DFT results

OH-terminated amorphous SiO$_{2}$ (4.1 OH nm⁻²), band of the Si-O stretch of OH bonded to Si (the lower in wavenumber of 2 such; one mode per cell) at the reacting site before the step O-H* + O-SiH3* → (O)2SiH2* + H2 (earlier: SiH3(NiPr2) binds at O-H and loses NiPr2 as HNiPr2), cell area 1.5 nm² by rev-vdW-DF2 (remark: not checked against measurements; one small patch, and a learned potential made the glass) → IR band intensity per simulation cell (electric field along the surface normal) 13 km/mol